Q: What does r2SCAN give for an O atom (bonded to 3 In and 1 Zn; 3.77 Å from the defect) at an O vacancy (charge +2; the missing O was bonded to 1 In and 3 Zn; nearest metals Zn at 1.9 Å, Zn at 2.1 Å, In at 2.6 Å, Zn at 2.9 Å and Ga at 3.3 Å) in amorphous InGaZnO$_{4}$ generated with a cooling rate of 270 K/ps (remark: such values missed their lab check; a learned potential made the glass; includes a lasting rearrangement of the glass)?
A: The ¹⁷O NMR quadrupolar coupling parameter C_Q is 1.84 MHz and the electric field gradient asymmetry parameter is 0.61.